First-principles data

Calculations on (PH$_4$)Cl·3HF in P1 (wavelength: 1064) with at 1064 nm, r²SCAN carried to HSE06's gap by Miller's rule yield a maximum phase-matched effective nonlinear coefficient at 1064 nm of 1.76 pm/V, a squared phase-matched non-linear coefficient over refractive index cubed at 1064 nm of 0.98 pm²/V², a powder SHG coefficient at 1064 nm of 1.29 pm/V and a maximum second-order NLO coefficient d with the second harmonic co-polarized with the 1064 nm pump of 2.28 pm/V.